Calculated properties

Calculations on an N atom (bonded to 2 Si at 1.74 to 1.75 Å and 1 Ga at 1.96 Å; 0.0 Å from the defect's centre; 1.3 Å into the amorphous Si3N4 from the interface at the metal face (0001) of Al0.25Ga0.75N) at an N dangling bond (backed by two Si and one Ga) (charge 0; spin moment 1 μB; 1.3 Å into the amorphous Si3N4 from the interface at the metal face (0001) of Al0.25Ga0.75N) in a stack of Al0.25Ga0.75N/Si3N4 heterostructure formed on the polar surfaces of Al0.25Ga0.75N with HSE06 (remark: one small model of the interface; the carrier is trapped on other atoms nearby) yield a ground-state IAO charge of N of -1.00 e.
Calculations on an N atom (bonded to 3 Si at 1.67 to 1.79 Å; 3.3 Å from the defect's centre; 4.1 Å into the amorphous Si3N4 from the interface) at a Si dangling bond (backed by three N) with B in place of the Si (charge 0; 6.6 Å into the amorphous Si3N4 from the interface) in a stack of SiO2/Si3N4 stack with HSE06 (remark: one small model of the interface) yield a ground-state IAO charge of N of -1.12 e.
Calculations on an N atom (bonded to 4 Ga at 1.88 to 1.99 Å; 2.7 Å from the defect's centre; 4.3 Å into the GaN from the interface at the Ga face (0001) of GaN) at interstitial H (charge +1; 2.4 Å into the GaN from the interface at the Ga face (0001) of GaN) in a stack of pseudomorphic Al0.25Ga0.75N on GaN(0001) with HSE06 (remark: one small model of the interface; the alloy is an ordered stand-in) yield a ground-state IAO charge of N of -0.86 e.
Calculations on an added N atom (bonded to 1 N at 1.35 Å, 1 Al at 2.01 Å, 1 Zn at 2.03 Å and 1 In at 2.18 Å; 0.1 Å into the amorphous InGaZnO4 from the interface) at an O vacancy with 2 N in place of 2 O beside it (charge +3; spin moment 1 μB; 0.5 Å into the amorphous Al2O3 from the interface) in a stack of amorphous Al2O3 on amorphous InGaZnO4 with HSE06 (remark: one small model of the interface; includes a wider rearrangement of the stack; an unsure alignment; atoms move off their sites) yield a ground-state IAO charge of N of -0.63 e.